First-principles data

MoTaS4 in C2/m by rev-vdW-DF2 (remark: doubtful) -> mean density of states in a window of roughly ±0.4 eV centred on E_F 0.428 states/eV per atom
NbZrHfN3 in Imm2, tantalum-for-niobium substitution (Ta_Nb), Ta doping level: 20% by PBE -> mean density of states in a window of roughly ±0.4 eV centred on E_F 0.345 states/eV per atom
L12 Sn3La in Pm-3m by r2SCAN -> mean density of states in a window of roughly ±0.4 eV centred on E_F 0.533 states/eV per atom
Al5Co2 in P63/mmc, neutral cobalt interstitial (Co_i), calculated in a cell of 28 atoms by r2SCAN -> mean density of states in a window of roughly ±0.4 eV centred on E_F 0.356 states/eV per atom
Al2InB3Sb6 in Cm by PBEsol -> mean density of states in a window of roughly ±0.4 eV centred on E_F 0.143 states/eV per atom
BaAl2 in Fd-3m, neutral C interstitial, 24-atom cell by optB86b-vdW -> mean density of states in a window of roughly ±0.4 eV centred on E_F 0.448 states/eV per atom
Cu3Ir in Pm-3m by r2SCAN -> mean density of states in a window of roughly ±0.4 eV centred on E_F 0.637 states/eV per atom
bcc Ta, neutral tantalum interstitial (Ta_i), calculated in a cell of 32 atoms by PBE -> mean density of states in a window of roughly ±0.4 eV centred on E_F 1.050 states/eV per atom